Calculated properties

Formula, Symmetry, Functional, Result
tetragonal AsCo6Ge2Ti3, I4/mmm, DFT (r2SCAN), D_calc 8.09 g/cm^3; E_hull (compound itself excluded from the hull) 90 meV/atom; crystal binding energy relative to isolated atoms 4.88 eV/atom; electronic density of states at the Fermi level N(E_F) 0.14 per eV per atom
rhombohedral Cr3Ga2O8, R-3m, r2SCAN+U, net magnetic moment μ 0.62 μ_B/atom
hexagonal Ga2Rh3Sr, P6/mmm, DFT (r2SCAN), heat of formation -0.70 eV/atom
orthorhombic B4CN4, Fmm2, DFT (PBE), net magnetic moment μ 0.00 μ_B/atom
tetragonal As4CdY5, I4/m, DFT (r2SCAN), shear modulus G 32 GPa; Young's modulus 84 GPa
hexagonal CaEu2H6, P-62m, DFT (PBEsol), energy to promote an f electron to empty band states (Hubbard-I limit) 1.2 eV
monoclinic CoFe2NiSe8, P21/c, r2SCAN+rVV10, heat of formation -0.33 eV/atom
orthorhombic caesium tetrachlorogallate (CsGaCl4), Ccce, DFT (PBE), D_calc 2.45 g/cm^3; crystal binding energy relative to isolated atoms 3.09 eV/atom
orthorhombic F6FeV, Imma, r2SCAN+U, D_calc 2.63 g/cm^3; E_hull (compound itself excluded from the hull) 26 meV/atom
trigonal OTi3, P-31c, DFT (PBE), net magnetic moment μ 0.00 μ_B/atom
tetragonal CuHfSi2, P4/nmm, DFT (PBE), net magnetic moment μ 0.00 μ_B/atom
orthorhombic In4Pt2Th5, Pbam, DFT (r2SCAN), D_calc 11.35 g/cm^3; E_hull (compound itself excluded from the hull) 23 meV/atom; crystal binding energy relative to isolated atoms 5.36 eV/atom; electronic density of states at the Fermi level N(E_F) 0.69 per eV per atom
CuFe2Se4, Pban, r2SCAN+rVV10, V/N 22.6 Å³ per atom
Mn5Co8Ge3, I4/mmm, DFT (r2SCAN), heat of formation -0.24 eV/atom
ThCH, C2/m, DFT (r2SCAN), V/N 14.8 Å³ per atom
cubic LiO2Rh, Fd-3m, DFT (PBE), net magnetic moment μ 0.00 μ_B/atom